1. zinc-blende BP [F-43m], (110) surface, 16.0 Å film: AM05 electron affinity χ 5.07 eV